{"formula": "Zr2Cu2Zn", "sg": "P4/mbm, no. 127", "case": "In_Zn, sublattice concentration 1/6", "xc": "DFT-r2SCAN", "mean density of states in a window of roughly ±0.4 eV centred on EF [states/eV per atom]": 0.789}
{"formula": "Al2SnTe", "sg": "I-42d", "xc": "DFT-r2SCAN", "average volume per atom [Å^3/atom]": 30}
{"formula": "K2MgCoH6", "sg": "P-3m1", "case": "(11-20) surface, 5.7 Å film", "xc": "SG4", "mean density of states in a window of roughly ±0.2 eV centred on EF [states/eV per atom]": 0.451}
{"formula": "CaCu8As4", "sg": "I4/m", "case": "(101) surface, 7.1 Å film", "xc": "DFT (LDA)", "remark": "doubtful: it includes the strain energy of another functional's geometry", "specific surface energy [J/m2]": 1.2}
{"formula": "Pd4Au3Al", "sg": "I4/mmm", "xc": "r2SCAN+SOC", "mean density of states in a window of roughly ±0.4 eV centred on EF [states/eV per atom]": 0.300}
{"formula": "TaIr7", "sg": "Fm-3m", "case": "neutral Ta vacancy, 32-atom cell", "xc": "OFR2", "mean density of states in a window of roughly ±0.4 eV centred on EF [states/eV per atom]": 0.810}
{"formula": "SrHfIr2Al", "sg": "I-4m2, no. 119", "xc": "DFT-r2SCAN", "average volume per atom [Å^3/atom]": 21}
{"formula": "LaRhNiSnSb", "sg": "P4/nmm, no. 129", "xc": "DFT-HSE06", "remark": "doubtful", "mean density of states in a window of roughly ±0.2 eV centred on EF [states/eV per atom]": 0.461}
{"formula": "ZrS", "sg": "P4/nmm", "case": "Cl substituting for S, 1 in 16", "xc": "DFT (LDA)", "mean density of states in a window of roughly ±0.4 eV centred on EF [states/eV per atom]": 0.610}
{"formula": "RhNiP(100)", "sg": "P4/nmm, no. 129", "case": "film thickness 8.7 Å", "xc": "DFT-HSE06", "remark": "doubtful: it includes the strain energy of another functional's geometry", "specific surface energy [J/m2]": 1.9}
{"formula": "Y2Ir4RhB4", "sg": "Fmmm, no. 69", "case": "Pd_Ir (site 1 of 2), sublattice concentration 1/12", "xc": "DFT-PBEsol", "substitutional energy [eV]": 0.6}
{"formula": "Rh2PdAl3", "sg": "P4/mmm, no. 123", "case": "Hg_Al (8-fold site), Hg doping level: 16.7%", "xc": "DFT-PBEsol", "mean density of states in a window of roughly ±0.4 eV centred on EF [states/eV per atom]": 0.313}
{"formula": "Ga5Al3N4P4", "sg": "R3m, no. 160", "case": "C_N (site 2 of 4), sublattice concentration 1/12", "xc": "DFT-PBEsol", "remark": "doubtful", "total magnetization of the cell [Bohr magnetons]": 0.359, "maximum local spin moment [Bohr magnetons]": 0.055}
{"formula": "Rb3KZn2Ge2", "sg": "Pm, no. 6", "case": "V_Ge[0] (site 2 of 2), 32-atom simulation cell", "xc": "DFT-HSE06", "theoretical width of the largest electronic gap close to EF [eV]": 0.394, "theoretical energy gap between occupied and unoccupied states [eV]": 0.259, "total magnetization of the cell [Bohr magnetons]": 0.000, "maximum local spin moment [Bohr magnetons]": 0.041}
{"formula": "Hf3Ti3C2N4", "sg": "P3m1", "case": "W substituting for Hf (site 3 of 3), 1 in 12", "xc": "DFT-PBEsol", "substitutional energy [eV]": 2.4}
{"formula": "Hf3Si2", "sg": "P4/mbm, no. 127", "case": "Ir_Si, sublattice concentration 1/12", "xc": "DFT-HSE06", "remark": "doubtful: it includes the strain energy of another functional's geometry", "substitutional energy [eV]": 0.8}
{"formula": "CuAuO2", "sg": "I4122, no. 98", "case": "Cd_Au, sublattice concentration 1/8", "xc": "DFT-r2SCAN", "substitutional energy [eV]": -2.0}
{"formula": "Ba2CaCr2O6", "sg": "I4/mmm", "case": "neutral Cr vacancy, 44-atom cell", "xc": "DFT-r2SCAN", "total magnetization of the cell [Bohr magnetons]": 18, "maximum local spin moment [Bohr magnetons]": 2.423}
{"formula": "cubic GdNiSb", "case": "Cu_Ni, sublattice concentration 1/8", "xc": "MACE-MPA-0 (machine-learned potential)", "substitutional energy [eV]": 0.6}
{"formula": "D0c Pt3Al", "xc": "DFT-HSE06", "mean density of states in a window of roughly ±0.4 eV centred on EF [states/eV per atom]": 0.393}
{"formula": "Pb5S4Te(100)", "sg": "Immm, no. 71", "case": "film thickness 8.5 Å", "xc": "DFT-PBEsol", "theoretical bandgap energy [eV]": 0.6}
{"formula": "chalcopyrite AgGaS2(110)", "case": "film thickness 4.0 Å", "experiment": "bulk AgGaS2 (I-42d): band gap 2.62 eV (298 K)", "xc": "DFT-PBEsol", "theoretical bandgap energy [eV]": 2.5}
{"formula": "Sr2CuO2Cl", "sg": "R-3m, no. 166", "case": "F_O, sublattice concentration 1/8", "xc": "DFT-PBEsol", "substitutional energy [eV]": 0.8}
{"formula": "Nb6VPt(100)", "sg": "I4/mmm, no. 139", "case": "film thickness 11.4 Å", "xc": "DFT-PBEsol", "mean density of states in a window of roughly ±0.2 eV centred on EF [states/eV per atom]": 1.014}